First-principles data

[r²SCAN+rVV10] CaTiO3 in the perovskite structure with 1 La and 1 Sc substituting for Ca and Ti, respectively, per 8 f.u., space group P1, single quasi-random configuration, relaxed stress-free cell (remark: not checked against measurements): mean bond length of Ca = 2.472 Å, shortest bond of Ca = 2.274 Å, effective coordination number of Ca = 7.5, largest displacement of Ca from its ideal site = 0.26 Å, mean bond length of La = 2.528 Å, shortest bond of La = 2.387 Å